PBEsol+DMFT gives CuTi2Sb3 (space group P-4m2) a largest long-lived d-shell local moment in the paramagnetic state of 0.241 μB, an instantaneous d-shell moment (maximum over sites) of 1.665 μB and a quasiparticle mass enhancement of 1.205.
PBEsol+DMFT gives Co6IrPtSi4 (space group Pm, monoclinic) (+0.5% (001) biaxial strain) a largest long-lived d-shell local moment in the paramagnetic state of 0.388 μB, an instantaneous d-shell moment (maximum over sites) of 1.425 μB and a quasiparticle mass enhancement of 1.554.
PBEsol+DMFT gives Ag3F7Ru (space group Cm, monoclinic) a largest long-lived d-shell local moment in the paramagnetic state of 0.930 μB, an instantaneous d-shell moment (maximum over sites) of 1.296 μB and a quasiparticle mass enhancement of 1.090.
PBEsol+DMFT gives divanadium trisulfide (V2S3) (space group R-3c, rhombohedral) a largest long-lived d-shell local moment in the paramagnetic state of 0.918 μB, an instantaneous d-shell moment (maximum over sites) of 2.024 μB and a quasiparticle mass enhancement of 2.276.